Crystal  Space group  Case  Functional  Remark  Result
PtNiAl3  P3m1  -  r²SCAN  -  volume 14.8 A^3/atom
cinnabar-type mercury selenide  -  molybdenum at the mercury position, 1/12 substitution  r²SCAN  doubtful: it includes the strain energy of another functional's geometry  substitutional energy 1.27 eV
Mo3S5Te  -  neutral missing molybdenum atom (next to 6 S) in a sheet, 27-atom simulation cell  HSE06  doubtful: the moment doesn't fit the electron count, so bands are partly filled on this k-mesh  calculated maximum bandgap in the neighbourhood of the Fermi energy 0.265 eV; calculated E_gap (HOMO-LUMO) 0.000 eV; total spin magnetic moment of the cell 1.5 Bohr magnetons; maximum atom-resolved spin moment 0.294 Bohr magnetons
HfPt2Ni  P4/mmm  -  HSE06  -  density of electronic states g(E) within roughly 0.4 eV on either side of the Fermi level 0.153 states/eV per atom
CoO2Se2Sr2Zn  Cm, No. 8  fluorine at the oxygen position (next to 1 Zn), 1/8 substitution  r2SCAN+rVV10  doubtful  total spin magnetic moment of the cell 0.333 Bohr magnetons; maximum atom-resolved spin moment 2.204 Bohr magnetons
AlPt5Zn2  Pbam, No. 55  gold at the platinum position (next to 1 Al, 7 Pt and 4 Zn), 1/20 substitution  r²SCAN  -  substitutional energy 0.41 eV
(110)-oriented AgAl2Ti surface  P4mm, No. 99  6.3 Å slab  LDA  doubtful: it includes the strain energy of another functional's geometry  surface energy σ 1.49 J/m2
(010)-oriented F6GaPd surface  P-1, No. 2  11.2 Å slab  r²SCAN  -  density of electronic states g(E) within roughly 0.2 eV on either side of the Fermi level 0.469 states/eV per atom
Al5N2PAs2  Imm2  -  r²SCAN  -  cell parameter a 3.585 Å; unit-cell edge length b 18.59 Å; unit-cell parameter c 4.930 Å; ρ 3.475 g/cm³; mean NN distance 2.090 Å; average distance from As to its 4 nearest neighbors 2.389 Å
W2Rh9Zn  P4/mmm  -  PET-OMAD-S (machine-learned potential)  -  ΔEf -0.27 eV/atom
NaIBr2  P63/mmc  Se substituting for Br, 1 in 16  EV93  -  total spin magnetic moment of the cell 1.004 Bohr magnetons; maximum atom-resolved spin moment 0.296 Bohr magnetons
Hf3NbAg4Ge8  I4mm  -  PBEsol  -  volume 17.1 A^3/atom
B4Ta3  Immm, No. 71  indium at the tantalum position (7-fold site), 6.67% In doping  mBEEF  -  density of electronic states g(E) within roughly 0.4 eV on either side of the Fermi level 0.243 states/eV per atom
Ag6BiSn  P4/mmm, No. 123  -  LDA (VWN)  -  density of electronic states g(E) within roughly 0.4 eV on either side of the Fermi level 0.284 states/eV per atom
(010)-oriented Cd3Mg2STe4 surface  Cm, No. 8  9.0 Å slab  WC  doubtful: it includes the strain energy of another functional's geometry  surface energy σ 0.37 J/m2
Pd8SbTe2  -  (100) film, about 7 Å thick (on the ordered crystal's own axes)  WC  -  density of electronic states g(E) within roughly 0.2 eV on either side of the Fermi level 0.397 states/eV per atom
BCo6Ge2  P-62m, No. 189  neutral boron-on-germanium antisite defect, 27-atom simulation cell  r²SCAN  -  average outward breathing displacement of the defect's nearest neighbours -0.118 Å; max. displacement of host atoms 0.266 Å
AgLa3S7Sn  P6_3, No. 173  arsenic at the sulfur position (site 3 of 3), 1/28 substitution  PBEsol  -  total spin magnetic moment of the cell 1 Bohr magnetons; maximum atom-resolved spin moment 0.301 Bohr magnetons
wolframite-type indium vanadate  P2/c, No. 13  nickel at the indium position, 1/4 substitution  PBEsol  doubtful  substitutional energy 3.16 eV
HgTe4Zn3  Pmn2_1, No. 31  sulfur at the tellurium position (site 1 of 3), 1/16 substitution  MACE-MPA-0 (machine-learned potential)  -  substitutional energy -0.18 eV
(11-20)-oriented Ba2Li2PSb surface  P-6m2, No. 187  7.0 Å slab  HSE06  -  mean NN distance 2.719 Å; distance between the top and bottom atomic planes of the slab 6.952 Å; separation of the closest pair of atoms 2.240 Å
Ga3Pd2Y2  C2/m, No. 12  neutral missing palladium atom, 28 atoms per supercell, pure elements as reference  MS-B86bl  doubtful: it includes the strain energy of another functional's geometry  formation energy E_f 2.16 eV
Sn2SrTe3  Pmc2_1, No. 26  bismuth at the tin position (6-fold site), 1/8 substitution  M06-SX  doubtful: a hybrid seldom loses a moment, so this one has probably kept a false state from its start  calculated maximum bandgap in the neighbourhood of the Fermi energy 0.717 eV; calculated E_gap (HOMO-LUMO) 0.000 eV; total spin magnetic moment of the cell 0.000 Bohr magnetons; maximum atom-resolved spin moment 0.000 Bohr magnetons
AgBGaNaO4  I-4, No. 82  -  MACE-MPA-0 (machine-learned potential)  -  GH 44.88 GPa; Young's modulus (Voigt–Reuss–Hill average) 118.3 GPa; C11 187.2 GPa; C12 76.57 GPa; C13 88.34 GPa; C33 118.3 GPa
NbNi2Zn3  P4/mmm, No. 123  -  PET-OMat-S (machine-learned potential)  -  ΔEf -0.17 eV/atom
C3Ge2Si7  Cm, No. 8  -  LDA  -  density of electronic states g(E) within roughly 0.4 eV on either side of the Fermi level 0.121 states/eV per atom
GaLa3MnS7  P6_3, No. 173  neutral missing lanthanum atom, 24-atom simulation cell  PBEsol  not the ground state  total spin magnetic moment of the cell 5 Bohr magnetons; maximum atom-resolved spin moment 2.386 Bohr magnetons
alpha-La2O9W2  -  hafnium at the lanthanum position (site 2 of 2), 1/4 substitution  HSE06  -  calculated maximum bandgap in the neighbourhood of the Fermi energy 3.397 eV; calculated E_gap (HOMO-LUMO) 1.331 eV; total spin magnetic moment of the cell 1 Bohr magnetons
AlAs4In5P2  P1, No. 1  -  PBEsol  -  reciprocal of the direction-averaged inverse hole effective mass 0.090 m_0; mixing energy relative to In5AlAs6 and In5AlP6 in the R3 structure 3.699 meV/atom
Cs2I4InRb  P2/m, No. 10  magnesium at the indium position, 1/4 substitution  PBEsol  -  total spin magnetic moment of the cell 0.962 Bohr magnetons; maximum atom-resolved spin moment 0.223 Bohr magnetons
CdSiP2  I-42d  -  r²SCAN  -  GH 42.57 GPa; Young's modulus (Voigt–Reuss–Hill average) 109.1 GPa; C11 127.0 GPa; C12 58.69 GPa; C13 66.74 GPa; C33 109.6 GPa
GeSn  P-4m2, No. 115  antimony at the tin position (site 1 of 2), 1/16 substitution  PBEsol  doubtful  substitutional energy 0.24 eV